pristine TiN (100) facet, C atom (in CO; bonded to O, and to Ti of the surface) of the adsorbed product of the step CoCp(CO)2 → Co(C5H5)(CO)* + CO*, 0.86 nm⁻² coverage | r2SCAN on r2SCAN+rVV10 geometries (remark: the product may have lower forms) | net Bader charge of the carbon atom in the ground state: 0.92 e | final-state partial charge on C from Bader analysis, including the charge of the core hole: 0.23 e | change in adsorbate Bader electron population from the ground state to the core-hole state (overestimates electron transfer): 1.12
amorphous In2O3, O atom (neighbours In at 2.15 Å (which has 5 O), In at 2.16 Å (6 O), In at 2.18 Å (6 O), In at 2.42 Å (5 O); 2.75 Å from the defect) at an O vacancy (charge 0; the missing O was bonded to 4 In; nearest metals In at 1.8 Å, In at 1.9 Å, In at 2.2 Å, In at 2.9 Å and In at 3.5 Å), 1 eV broadening, energy scale calibrated to ZnO's measured peak | LAK with a full core hole on r2SCAN geometries (remark: not checked against measurements; a learned potential made the glass; it may ionize in a larger cell) | O K-edge absorption cross section at the 1st of 4 peaks: 0.96 Mb | σ_peak (O K-edge, 2nd of 4 peaks): 0.55 Mb | absolute height of the 3rd of 4 oxygen K-edge absorption peaks: 0.82 Mb | cross section at the 4th of 4 maxima in the O K-edge XANES: 0.34 Mb
near-interface N_O plus H in an a-Al2O3/a-InGa3Zn2O8 stack, z = 0.2 Å into amorphous InGa3Zn2O8, with z = 0 at interface 1 | HISS (remark: one site in one model; a metastable level in HSE06; the passivant doesn't stay bonded at the defect; its depth differs with its charge; the same calculation in HSE06 missed its lab check) | (+1/0) charge transition level above the VBM of amorphous InGa3Zn2O8: 1.60 eV
aqueous cleavage of the Si-O bond of Si-OH at a corner of the cube Si8O12, whose other corners bear H (a cluster model of SiO2) by water (helped by H3PO4), plus 3 explicit H2O, etchant conc. 1 M, proceeding associatively | LC-ωPBE-D3(BJ)/SMD//B3LYP-D4 (remark: this method missed its lab check) | Gibbs free energy of the reactant complex relative to the separated reactants at 25 °C: 8.7 kJ mol⁻¹ | free energy of activation from the separated reactants to the first transition state at 25 °C (Si–O bond formation with 2 hydrogen transfers): 78.7 kJ mol⁻¹ | G_rel(TS2) at 25 °C (Si–O bond rupture, isolated reactants = 0): 68.6 kJ mol⁻¹ | Gibbs free energy of the product complex relative to the separated reactants at 25 °C: 12.4 kJ mol⁻¹
Ti3SiC2 (P6_3/mmc, #194), Au diffusion via vacancies, substitutional on the Si site, paired with V_Si | PBEsol on r2SCAN geometries (remark: the same calculation in r2SCAN missed its lab check; diffusion in real samples may be far faster) | activation energy for diffusion including the vacancy formation energy relative to bulk silicon: 3.14 eV
interstitial Cr in amorphous Si3N4, midgap Fermi level | DD-PBE0 on r2SCAN geometries (remark: not checked against measurements; a learned potential made the glass; no lower charge was tried; the guest binds to a flaw of the glass in some cells) | thermodynamically stable charge state: 0.00 e
an SnS-type monolayer of SnGeS2 (Ge and S above, Sn and S below), in a form with no polar shift, on its own relaxed lattice | DFT (PBEsol) (remark: not checked against measurements) | E_tot w.r.t. the polar form: 57.43 meV per 4-atom cell
Zn_3 cluster on the clean InP(110) surface, putative global minimum, unreacted with the surface | DFT (PBEsol) (remark: the same calculation in r2SCAN+rVV10 missed its lab check; may include a change of the surface itself) | E_f/atom, referenced to the bulk metal: 0.46 eV | binding energy per atom relative to free atoms (positive = bound): 1.12 eV